Calculated properties

r2SCAN+rVV10 run on bare Al(111), Cl atom (bonded to 2 Al of the surface) of reacted ClF3 (split into Cl (on Al) and 3 × F (on Al)), coverage 0.91 per nm² (remark: other products may be lower) finished: shortest Cl(adsorbate)–Al(surface) bond length = 2.34 Å, longest Cl–Al(surf) bond length = 2.42 Å, vertical position with respect to the top non-H surface atom prior to adsorption = 2.3 Å